DFT results

Within LDA, TiSiC₂ [#156] (+0.75% strain applied along the [112̄0] axis) is found to have a strain energy per atom of 0.491 meV atom⁻¹ and a uniaxial stress (+ tensile, − compressive) of 1.842 GPa.